First-principles data

At the r2SCAN meta-GGA level, an Zr atom inserted into amorphous Cu$_{50}$Zr$_{50}$ (largest interstitial voids as initial sites, relaxed, arithmetic mean over sites) (remark: a learned potential made the glass) shows a Zr magnetic moment at the energy minimum of 0 μB and a first-neighbour distance of the Zr atom at its local energy minimum of 2.61 angstrom.